formula, space group, case, functional, remark, result
rock-salt MgO with 4 Y for Mg and 2 Mg vacancies per 16 formula units, -, "lowest-energy configuration found, zero stress, space group C2", HSE06 on r2SCAN+rVV10 geometries, not checked against measurements, theoretical energy band gap 5.6 eV
bare Ru(0001), -, "N atom (bonded to 2 C and Si; one of 2 alike) of intact adsorbed SiH2(NEt2)2, coverage 0.63 per nm²", r2SCAN on r2SCAN+rVV10 geometries, "at best metastable, as a reacted form is lower", "initial-state Bader charge of N (no core hole) -1.56 e; Bader atomic charge q(N) in the core-hole final state, hole charge counted -1.35 e; gain in QTAIM electron population of the adsorbate due to the core hole (exaggerates the charge transfer) 0.41; spread of initial-state N 1s binding-energy shifts over like sites (maximum minus minimum) 0.27 eV"
the gas-phase protolysis WH(CH3O)Cp2 + CH3OH → W(CH3O)2Cp2 + H2, -, -, ωB97X-D3(BJ), -, "length of the reacting W–H bond in the first reactant 1.69 Å; Mayer's bond order for the reacting tungsten-hydrogen bond in the first-listed reactant 0.90; q_Hirshfeld(W) in the first reactant 0.33 e; bond distance d(H–O) (reactant 2, reacting bond) 0.96 Å; Mayer bond index for the H-O bond that reacts in the second reactant 0.98"
MgO, Fm-3m, "vanadium (V, which isn't a vacancy) on Mg's site, net spin 0 μB at charge +3 and 1 μB at charge +2", r2SCAN, "such barriers missed their lab check, and real ones can be far lower", "classical barrier to hole trapping by the defect in charge state +2, from configuration-coordinate curves 0.15 eV; activation barrier for capture of a hole at charge +2, Marcus model 0.15 eV"
In dangling bond (backed by two P and one O) with Si in place of the In near the interface of HfO2 on In-terminated InP(001), -, "1.0 Å from interface 2 on the InP side, bottom cation-terminated InP(001) surface in contact with HfO2", HISS, one site in one model; a hybrid's energy for a metal is a doubtful reference; not checked against measurements, passivation reaction energy (negative if exothermic) exchanging atoms with Si and tetragonal In (Fermi level at mid-gap of InP) -0.94 eV
beta-Si3N4, P63/m, "B on Si's site next to C on N's site, on the N site with 3 Si neighbours at a mean 1.73 Å, net spin 0 μB at charge 0 and 1 μB at charge -1", r2SCAN + one-dimensional multiphonon theory with HSE06 coupling, "other routes probably dominate; near or past the s-wave limit, so it only shows fast capture; such values missed their lab check badly, and real capture can be far faster", "direct NMP hole capture cross section, 300 K, charge state -1 1.2e-13 cm²"
single Au atom adsorbed at a close-packed step of Nb(110), -, -, transition-state theory on r2SCAN+rVV10 with PBEsol's prefactor, this method missed its lab check on barriers; the program warned about an electronic state; the slab's magnetism may be an artefact, rate constant k(25 °C) per path for descent of the step by hopping 8100 s⁻¹; rate constant k(100 °C) per path for descent of the step by hopping 340000 s⁻¹; rate constant k(250 °C) per path for descent of the step by hopping 2.4e+07 s⁻¹; rate constant k(400 °C) per path for descent of the step by hopping 2.5e+08 s⁻¹
SiMe3(OH) adsorbed on bare monoclinic HfO2(-111), -, "coverage 0.76 per nm², reacted: split into SiC3H9O (on Hf) and H (on O), 1 O-H bond opened", HSE06-D3//r2SCAN+rVV10, not checked against measurements; other products may be lower, "adsorption energy with surface reaction, referenced to the gas-phase molecule (exothermic negative) -2.35 eV"
defect-free fcc Ag, -, "mode I loading normal to (111) at 0 K, fixed cross-section, no shear, slip suppressed by the minimum cell size, tension positive", r2SCAN, -, normal stress at 18% strain 12.9 GPa; normal stress at 21% strain 13.0 GPa; normal stress at 21.75% strain 13.0 GPa; normal stress at 22.5% strain 13.0 GPa; normal stress at 24% strain 12.8 GPa; normal stress at 27% strain 12.1 GPa
Ge, Fd-3m, "cleavage through a sheet of Si on Ge sites in the (100) plane, 1.55 Si per nm² or 1 per 4 primitive cells of the plane, neutral cell, cut between atomic planes 1.42 Å apart", r2SCAN, -, maximum local magnetic moment at large rigid separation 0.09 μ_B
dissociation step H2(a) → 2 H(a) over Ir(211) with a Cp ligand density of 2.2 nm⁻², -, slab cell with a surface area of 1.82 nm², harmonic transition-state theory on r2SCAN+rVV10//rev-vdW-DF2, the same calculation in rev-vdW-DF2 missed its lab check on clean surfaces' barriers; it may split as it lands; the saddle is mainly another motion than the bond's breaking, log10(k_f/s⁻¹) at 200 °C 11.5; log10(k_f/s⁻¹) at 300 °C 11.6; log10(k_f/s⁻¹) at 400 °C 11.6
a-InZnO (In:Zn = 1:3), -, "O atom (bonded to 4 Zn at 1.92 to 2.12 Å), quenched structure 7, no defects", r2SCAN with semicore states, such values missed their lab check; a learned potential made the glass, C_Q (e²qQ/h) of ¹⁷O 1.80 MHz
Si(100)-(2×1):H with one H on each dimer atom, -, "etch step (*Si)SiH3 + *Si-H → *Si-*Si + SiH4(g), where the two that stay were already bonded before the step (SiH4 leaving, with a neighbour's H; once the site has reacted with 2 H2), 1.18 nm² slab cell", rev-vdW-DF2//r2SCAN+rVV10, not checked against measurements; the atom is taken from another neighbour than the equation's, "reaction energy to the separated products, at the best site found 1.40 eV"
reaction Si2Cl6* → 2 SiCl3* on Ni/Si-terminated NiSi(111) precovered with 1.9 dmap per nm², -, "1.54 nm² cell, dmap: 1-dimethylamino-2-propoxide", rev-vdW-DF2, "this method missed its lab check on clean surfaces' barriers; the layer has a lower arrangement that the search missed; only an estimate, as no saddle converged", activation barrier relative to the adsorbed reactant 1.35 eV; E_TS relative to the gas-phase reactant 0.79 eV
an adlayer of OH on Al-terminated D023-ZrAl3(110), -, 1.47 nm² cell, r2SCAN+rVV10//rev-vdW-DF2, "not checked against measurements; the surface itself rearranges; at best metastable in rev-vdW-DF2; may be far too high, as forms that rebuild the surface were set aside", "average formation energy per adsorbed species at 19.0 per square nanometre, relative to H2O and H2 in the gas phase -1.37 eV"
exchange reaction WCl6(g) + Al(N(CH3)2)3(g) → W(N(CH3)2)Cl5(g) + Al(N(CH3)2)2Cl(g), -, -, ωB97M-V//ωB97X-D3(BJ), not checked against measurements, ΔH_r(T = 298 K) -123.9 kJ/mol; Gibbs free energy of reaction at 100 °C and 1 bar -136.3 kJ/mol; Gibbs free energy of reaction at 200 °C and 1 bar -139.5 kJ/mol; Gibbs free energy of reaction at 300 °C and 1 bar -142.7 kJ/mol; Gibbs free energy of reaction at 400 °C and 1 bar -145.9 kJ/mol
CrSi2, P6222, "C40 structure, in tension along [2-1-10], other stresses relaxed", r2SCAN, -, small-strain Young's modulus 419 GPa
diamond (carbon), -, "calcium at a substitutional site, q = +2, S = 2/2, without phonon–carrier scattering, n_def = 1×10²⁰ cm⁻³", r2SCAN + T-matrix and Boltzmann transport, "this method missed its lab check on dopants that give free carriers; leaves out scattering by the defect's spin or reorientation; rough, as its spin state depends on the k-points", ⟨τ_ph-def⁻¹⟩ at 4 THz (IFC perturbation only) 6.0 ns⁻¹; ⟨τ_ph-def⁻¹⟩ at 6 THz (IFC perturbation only) 180 ns⁻¹; ⟨τ_ph-def⁻¹⟩ at 8 THz (IFC perturbation only) 530 ns⁻¹; ⟨τ_ph-def⁻¹⟩ at 12 THz (IFC perturbation only) 90 ns⁻¹; ⟨τ_ph-def⁻¹⟩ at 16 THz (IFC perturbation only) 170 ns⁻¹; ⟨τ_ph-def⁻¹⟩ at 24 THz (IFC perturbation only) 140 ns⁻¹
gas-phase reaction MoO2Br2 + PH3 → MoO2(PH2)Br + HBr, -, -, transition-state theory with Eckart tunneling on r2SCAN-D4//ωB97X-D3(BJ), the same calculation in ωB97M-V missed its lab check on rates, log₁₀ of the second-order rate constant (cm³ molecule⁻¹ s⁻¹) in the infinite-pressure limit at 100 °C -29.0; log₁₀ of the second-order rate constant (cm³ molecule⁻¹ s⁻¹) in the infinite-pressure limit at 200 °C -25.6; log₁₀ of the second-order rate constant (cm³ molecule⁻¹ s⁻¹) in the infinite-pressure limit at 300 °C -23.4; log₁₀ of the second-order rate constant (cm³ molecule⁻¹ s⁻¹) in the infinite-pressure limit at 400 °C -21.8
wurtzite zinc oxide, -, "vacancy–nitrogen complex (V_Zn–N_O), total magnetic moment 0 μB for q = +3 and 1 μB for q = +2, metastable configuration at q = +2", HISS, "it has rearranged away from the named sites; the same atoms are lower as another defect; one charge is never the lowest (negative U); such barriers missed their lab check, and real ones can be far lower", "classical barrier to hole trapping by the defect in charge state +2, from configuration-coordinate curves 0.01 eV"
reaction Ru(EtCp)* + H* → Ru* + EtCpH* on Al/Ru-terminated RuAl(110), -, EtCpH: 1-ethylcyclopentadiene, rev-vdW-DF2, this method puts whole depositions too far uphill, "reaction energy E_rxn, non-interacting separate adsorbates 1.32 eV"
hydrogenated amorphous silicon carbonitride (SiCN:H) with 21% H (modelled as Si46N32C26H28), -, "reaction Si-N + HCl → Si-Cl + H-N of one molecule with one Si-N bond, at one 1.79 Å bond picked for a low product, with the attacked Si bonded to 1 H and 3 N, and the leaving N to 3 Si at angles of 89° and 120° to the bond", transition-state theory on r2SCAN+rVV10, not checked against measurements; the glass is a bond-switching model; this glass's gap and easiest reactions may be those of defects; may be several orders of magnitude too high; the highest of 2 saddles; no tunnelling or back reaction, "intrinsic rate constant at 25 °C with the molecule in place at the bond (log10 of the value in s⁻¹) -8.3; log10 of the reaction rate per bond in s⁻¹ at 25 °C, in equilibrium with the gas at 1 bar -8.3"
atomic I coadsorbed with a pre-existing PF3 adlayer (1.8 nm⁻²) on Si-terminated CoSi2(111), -, slab cell with a surface area of 1.12 nm², RPBE//rev-vdW-DF2, the same calculation in rev-vdW-DF2 missed its lab check on clean surfaces, "binding energy to the surface (negative if bound) -1.87 eV; E_ads − E_ads(clean surface), positive if weaker 0.10 eV"
a-GaZnO (Ga:Zn = 2:1), -, "Ga atom (bonded to 4 O; 3.87 Å from the defect) at an O vacancy (charge 0; the missing O was bonded to 3 Ga; nearest metals Ga at 1.4 Å, Ga at 1.5 Å, Ga at 2.8 Å, Ga at 3.4 Å and Ga at 3.6 Å)", LAK on r2SCAN geometries, such values missed their lab check; a learned potential made the glass; includes a lasting rearrangement of the glass, C_Q(⁷¹Ga) 15.5 MHz
bare (111)-oriented Rh, -, "band of the bend of NH bonded to N and two Rh (the higher in wavenumber of 2 such; one mode per cell) at the reacting site after the step N2H4 → NHNH2* + H* (N2H4 dissociates at a bond to H), 1.0 nm² per periodic cell", PBEsol, not checked against measurements; the product may have lower forms, per-cell infrared absorption intensity for light polarized normal to the surface 0.0 km/mol
zinc-blende boron nitride, -, "hydrogen at an interstitial site, in the q = -1 charge state", PBEsol (partly with r2SCAN force constants) + T-matrix, not checked against measurements; the defect's scattering is probably a little low; a charged defect's resonance can depend on the cell's size, "ν_res, lowest resonant scattering frequency of phonons, sharp or broad, from phase shifts 8.3 THz"
a-InGaZnO (In:Ga:Zn = 3:1:2), -, hydroxyl's H at interstitial H (charge +1), HSE06 on r2SCAN geometries, "such values missed their lab check, which had only other elements; a learned potential made the glass; some sites aren't minima in HSE06; some sites include a lasting rearrangement of the glass", "mean magnitude of the ²H quadrupolar coupling constant C_Q over 29 sites 0.242 MHz; magnitude of the ²H NQCC C_Q, lowest of 29 sites 0.104 MHz; largest absolute ²H quadrupole coupling constant C_Q among 29 sites 0.306 MHz; 1σ spread in the magnitude of C_Q(²H) across 29 sites 0.048 MHz; average absolute value of C_Q(²H) across the 9 O–H sites whose O has 2 In and 1 Zn bonded neighbors 0.239 MHz"
bulk diffusion of Ni in Cu, -, -, r2SCAN, this method missed its lab check, "substitutional nickel energy relative to the most stable nickel state there 0.00 eV; energy of substitutional Ni paired with an Cu-site vacancy, relative to the lowest-energy Ni state there 1.14 eV"
a-GaZnO (Ga:Zn = 1:1), -, "O atom (neighbours Ga at 1.89 Å (which has 4 O), Ga at 1.97 Å (4 O), Zn at 1.97 Å (4 O), Zn at 2.29 Å (4 O); 2.53 Å from the defect) at an O vacancy holding one H (charge +1; as H on metal; the missing O was bonded to 1 Ga and 3 Zn; nearest metals Zn at 1.7 Å, Zn at 2.0 Å, Ga at 2.1 Å, Zn at 2.9 Å and Ga at 3.4 Å)", r2SCAN, "such values missed their lab check; a learned potential made the glass; the sign means little, as η is near 1", C_Q (e²qQ/h) of ¹⁷O -2.21 MHz; asymmetry parameter of the nuclear quadrupole interaction 0.93
bare α-Al2O3(1-102) slab, -, "ordered monolayer of the amine C10H6F17N (R-NH2 → RNH2*, R = 1H,1H,2H,2H-perfluorodecyl), surface density 3.08 molecules per nm², 3 in each cell", BEEF-vdW on rev-vdW-DF2 geometries, not checked against measurements, "per-molecule reaction energy ΔE_r (from the uncoated surface and gaseous reactant, ΔE_r < 0 favorable) -2.27 eV"
reduced-density amorphous SiO2, -, "reaction Si-O + NH3 → Si-NH2 + H-O of one molecule with one Si-O bond, attack at the Si of one SiO4 unit, 1.61 Å bond taken as typical, leaving O shared by 2 Si with a bridging angle of 146°", PBE0-D3(BJ) on r2SCAN+rVV10 geometries, "barely checked against measurements; the glass is a bond-switching model; probably about 0.2 eV too low, to judge by coupled cluster on molecules", TS energy (relative to the isolated molecule and bare glass) 1.69 eV
wurtzite BeO, P63mc, "B on Be's site next to Li on Be's site, in its lowest form at each charge", HSEsol, not checked against measurements, "lowest of the three principal elastic dipole components, charge +1, Fermi level pinned to the VBM (positive = lattice dilation) -0.4 eV; P_2 (principal elastic dipole components ordered P_1 ≤ P_2 ≤ P_3, positive = expansive), q = +1, E_F = E_VBM 4.0 eV; maximum eigenvalue of the elastic dipole tensor P_ij for q = +1 and E_F = E_VBM (positive = expansive) 7.9 eV"